Simulation summary

formula, space group, system, theory, result
MgSc2NbN4, P2/m, -, DFT-r2SCAN, unsigned quadrupole coupling constant (QCC) of Nb 41.3 MHz; position of the highest-frequency peak in the niobium NQR spectrum 6.79 MHz
RbUBS4, P21/m, -, DFT-r2SCAN, unsigned quadrupole coupling constant (QCC) of B 0.240 MHz; position of the highest-frequency peak in the boron NQR spectrum 0.122 MHz
Ca3CuAl3Sn2, P-62m, -, DFT-r2SCAN, unscreened free-electron (Drude) plasma energy 2.98 eV; lowest plasmon energy ħω_pl 13.24 eV; quasi-static Q_LSPR (−ε1/ε2) at 633 nm 0.08; absorptance averaged over the solar spectrum in the opaque limit 41 %; daylight transmission at 10 nm thickness 21 %; hyperbolic spectral bandwidth Δ(ħω) 0.00 eV
Sr2Rh3CuBi4, P-4m2, -, r2SCAN+rVV10, strontium 4d density of states at the Fermi energy per eV per strontium atom 0.42; rhodium 4d density of states at the Fermi energy per eV per rhodium atom 0.81; copper 3d density of states at the Fermi energy per eV per copper atom 0.15; bismuth 6s density of states at the Fermi energy per eV per bismuth atom 0.069; bismuth 6p density of states at the Fermi energy per eV per bismuth atom 0.50
Hf2MnSi2, C2/m, -, DFT-r2SCAN, atomic volume 16.1 A^3/atom
Sc2ZrS3, P6_3/mmc, -, DFT-r2SCAN, interband ε2 at 3 eV 3.3; interband ε2 at 5 eV 4.9
Rh6BSb2, C2/m, -, DFT-r2SCAN, unscreened free-electron (Drude) plasma energy 2.46 eV; lowest principal unscreened plasma frequency 2.35 eV; lowest plasmon energy ħω_pl 21.91 eV; quasi-static Q_LSPR (−ε1/ε2) at 633 nm 0.16; absorptance averaged over the solar spectrum in the opaque limit 39 %; daylight transmission at 10 nm thickness 14 %
Y6Zn2S3, C2/m, -, DFT-r2SCAN, distance between the nearest yttrium and sulfur atoms 2.75 Å; distance between the nearest yttrium and zinc atoms 2.87 Å
Hf4AuSi4, C2/m, -, DFT-r2SCAN, L* (CIELAB colour) 75; CIE 1976 a* coordinate 1; colour coordinate b* 1; C* 2
IrV3O9, C2/c, -, DFT-HSE06, calculated smallest direct gap 1.70 eV; calculated fundamental gap including spin–orbit effects 1.58 eV
RbSb2F7, P2_1/c, 121Sb Mössbauer effect, r2SCAN+rVV10, ⟨δ⟩ relative to InSb -6.40 mm/s
Ti5C4O, C2/m, -, DFT-r2SCAN, titanium 3d density of states at the Fermi energy per eV per titanium atom 0.48; carbon 2p density of states at the Fermi energy per eV per carbon atom 0.11; oxygen 2p density of states at the Fermi energy per eV per oxygen atom 0.11